Simulation summary

According to rev-vdW-DF2//r²SCAN+rVV10, BCl3 on the fully Si–F terminated Si(111) surface (coverage 0.87 per nm², reacted: split into BFCl2 (with F from the surface, unbound) and Cl (on Si), 1 B-Cl bond opened) (remark: not checked against measurements; an idealized termination; other products may be lower) has a reactive adsorption energy from the gas (negative if exothermic) of -0.65 eV.